First-principles data

r2SCAN+rVV10 run on Hf2TeSe3 (P-3m1) finished: bulk modulus = 32 GPa